Calculated properties

GGA-PBEsol gives bulk diffusion of Mo in Cu (remark: the same calculation in r2SCAN missed its lab check) a migration energy of the Mo–vacancy pair on Cu sites of 0.96 eV.